Computed values

Cu3PS4 [Pmn21], -0.5% biaxial strain in the (010) plane by DFT (r2SCAN) => static dielectric constant κ 9.9
BaGa$_2$O$_4$ [P2$_1$, #4], with the lattice vectors of SrGa$_2$O$_4$ by DFT (r2SCAN) => static dielectric constant κ 8.5
LaCoPoO6 [P312] by DFT (PBEsol) (remark: doubtful) => static dielectric constant κ 18.7
NaLiAg2HfS4 [P-42m], -2% biaxial strain in the (001) plane by DFT (r2SCAN) => static dielectric constant κ 6.2
Ga5AlN6 [Cmmm], -2% biaxial strain in the (001) plane by DFT (r2SCAN) => static dielectric constant κ 72.6
BaOSZn [P6$_3$mc, #186] by r²SCAN+D4 => static dielectric constant κ 11.5
S$_2$Se$_2$Tl$_3$V [Fmm2, #42] by DFT (PBEsol) (remark: doubtful) => static dielectric constant κ 23.5
Ba$_3$Hf$_2$O$_9$Zr [P$\bar{3}$m1, #164] by DFT (PBEsol) => static dielectric constant κ 54.4
InLiNbRh [F$\bar{4}$3m, #216] by DFT (PBEsol) (remark: doubtful) => static dielectric constant κ 40.4
Ba$_2$O$_6$ScTa [Amm2, #38] by DFT (PBEsol) (remark: doubtful: two programs disagree under PBEsol) => static dielectric constant κ 59.7
GaMg$_2$N$_4$P [Pmn2$_1$, #31], ε$_{biax}$ = -1.6% in the (001) plane by r²SCAN+D3(BJ) => static dielectric constant κ 8.2
Ca$_2$ClH$_3$ [P$\bar{3}$m1, #164] by r²SCAN+D3(BJ) => static dielectric constant κ 12.2
At$_3$Ba$_4$ClH$_4$ [I4mm, #107] by DFT (r2SCAN) => static dielectric constant κ 9.8
Cu$_4$O$_4$SSe$_3$Y$_4$ [P4mm, #99] by DFT (PBEsol) => static dielectric constant κ 19.9
AsFrNa$_2$S$_4$ [I$\bar{4}$2m, #121], ε$_{biax}$ = +2.25% in the (100) plane by DFT (r2SCAN) => static dielectric constant κ 7.0
Ag$_2$S$_4$SiZn [I$\bar{4}$, #82] by DFT (PBEsol) => static dielectric constant κ 9.4